First-principles data

| Formula | Symmetry | Functional | Formation energy [eV/atom] |
|---|---|---|---|
| Al₃PtNbTi | Amm2, #38 | PET-OMat-S (machine-learned potential) | -0.64 |
| Cs₆H₄IBr | C2/m, #12 | HSE06 | -0.72 |